| formula | symmetry | system | theory | remark | result |
|---|---|---|---|---|---|
| gas-phase insertion pathway from SiHCl₃ + SiF₂ to SiHCl₂SiClF₂ | - | - | PBE0-D3(BJ)//ωB97X-D3(BJ) | the same calculation in ωB97M-V missed its lab check on activation energies | activation enthalpy at 298 K (from separated reactants, singlet path) 44.5 kJ/mol |
| lone Rh adatom on stepped Ru(0001) at the B step (triangular microfacet) | - | - | transition-state theory on RPBE with PBEsol's prefactor | the same calculation in r2SCAN+rVV10 missed its lab check on barriers; the prefactor is assumed, and may be tenfold off | rate per path of descending the step by exchange (25 °C) 1.2 s⁻¹; rate per path of descending the step by exchange (100 °C) 380 s⁻¹; rate per path of descending the step by exchange (250 °C) 270000 s⁻¹; rate per path of descending the step by exchange (400 °C) 1e+07 s⁻¹ |
| the reaction N2H4* → NH2NH* + H* on Mo(110) precovered with 6.2 Br per nm² | - | 1.12 nm² cell | harmonic transition-state theory on RPBE//rev-vdW-DF2 | any barrier to entering the layer is left out | log10 of the reaction probability per collision from the gas (300 °C, if the layer doesn't block it) -6.0 |
| In substitutional at the Si site of freestanding single-layer MoSi₂N₄ | - | - | r2SCAN+rVV10 | an unsure charge correction; such values missed their lab check | transition level above valence band (-1/-2) 2.48 eV; transition level below conduction band (-1/-2) -0.58 eV; transition level relative to the vacuum level (-1/-2) -2.99 eV |
| (101) surface of α-cristobalite SiO₂ with a single-silanol density of 4.9 nm⁻² | - | C atom (in C6H17HfN2Se; bonded to 3 H and N; one of 2 alike) of the adsorbed product of the step O-Hf(NEtMe)3* + H2Se → O-Hf(NEtMe)2(SeH)* + HNEtMe (earlier: Hf(NEtMe)4 binds at O-H and loses NEtMe as HNEtMe), coverage 0.61 per nm² | HSE06 ΔSCF on r2SCAN+rVV10 geometries | its lab check passed, but had no case like this; the product may have lower forms | core-level C 1s binding energy (from the vacuum level of the adsorbate-free surface, calibrated to one measured line) 290.61 eV |
| wurtzite GaN | P63mc | O on N's site next to a vacancy of Ga, charge -2, atom: O with 3 Ga at 1.89 to 1.90 Å, part of the defect | PBEsol ΔSCF on r2SCAN geometries | such values missed their lab check | core-level O 1s binding-energy shift (relative to O on N's site at charge +1) -1.87 eV |
| PF₃-precovered (1.8 nm⁻²), Si-terminated CoSi₂(111) with adsorbed SiH₃ | - | 1.12 nm² cell | rev-vdW-DF2 | - | shortest bond from adsorbate Si to surface Co 2.38 Å; shortest bond from adsorbate Si to surface Si 2.90 Å; longest Si-H bond length within the adsorbate 1.51 Å |
| solid In2(C4H10N2O2)(iPr)4 (C4H10N2O2 has SMILES CN([O-])CCN(C)[O-]) | - | molecular crystal, space group P-1, 2 formula units per primitive cell, hypothetical packing copied from the Ga analogue | PBE0-D4//rev-vdW-DF2 | the same calculation in rev-vdW-DF2 missed its lab check on differences between like compounds; the real compound may be bridged, and far less volatile | static sublimation energy (no vibrations) 119.5 kJ/mol; sublimation enthalpy at 298 K (estimated as the static energy minus 2RT) 114.6 kJ/mol; D4 dispersion part of the static sublimation energy 126.3 kJ/mol |